{"compound": "Sc3RhNi2", "space_group": "P4/mmm", "system": "(101) surface, 9.0 Å film", "method": "PBEsol", "surface energy [J/m²]": 2.01}
{"compound": "In3Te", "space_group": "P4/mmm", "system": "(110) surface, 5.6 Å film", "method": "HSE06", "remark": "doubtful: it includes the strain energy of another functional's geometry", "surface energy [J/m²]": 0.27}
{"compound": "GaNbO4", "space_group": "Pnc2", "system": "(010) surface, 4.7 Å film", "method": "r2SCAN", "surface energy [J/m²]": 1.14}
{"compound": "tetragonal Fe5Pt3PdNi", "space_group": "P4mm, No. 99", "system": "(110) surface, film thickness 3.8 Å", "method": "r2SCAN", "surface energy [J/m²]": 2.14}
{"compound": "trigonal B3P2As", "space_group": "P3m1, No. 156", "system": "(11-20) surface, film thickness 9.8 Å", "method": "SCAN", "remark": "doubtful: it includes the strain energy of another functional's geometry", "surface energy [J/m²]": 1.89}
{"compound": "tetragonal Ta4AlSi", "space_group": "I422, No. 97", "system": "(100) surface, film thickness 6.2 Å", "method": "r2SCAN", "surface energy [J/m²]": 3.22}
{"compound": "tetragonal MnNiCu2", "space_group": "I-4m2, No. 119", "system": "(100) surface, film thickness 3.6 Å", "method": "r2SCAN", "surface energy [J/m²]": 1.86}
{"compound": "tetragonal Hf3TaMn4", "space_group": "P4/mmm, No. 123", "system": "(110) surface, film thickness 8.7 Å", "method": "PBEsol", "surface energy [J/m²]": 2.51}